r2SCAN gives the (013) face of YCu₆Au₆ (space group Immm) a surface energy σ of 1.24 J m⁻².
r2SCAN gives Ti₂ReAl (space group Pmma) a mass density of 8.27 g/cc, a ΔE vs. competing phases of 14 meV per atom and a density of states at the Fermi energy of 0.24 per eV per atom.
a fit to the RPA's screening (on r2SCAN's bands) gives Rb₃Sr₂NbO₆ (space group C2/m) a range-separation parameter of the model dielectric function of 1.37 Å⁻¹.
r2SCAN gives the (100) face of LiTl₁₁Pa₄F₃₂ (space group Imm2) a surface energy σ of 0.19 J m⁻².
r2SCAN gives V₂W₂AlC₃ (space group P6₃/mmc) a bulk modulus B of 252 GPa.
r2SCAN predicts that Ni₂Sn (space group I4/mmm) has a magnetic moment of 0.00 μB per atom.
r2SCAN gives Mg29Hf6BiN4 (space group P2/m) a magnetic moment of 0.00 μB per atom.
LDA gives the (12-2) face of CsHf₂Te₃Se (space group P2₁/m) a workfunction of 3.61 eV.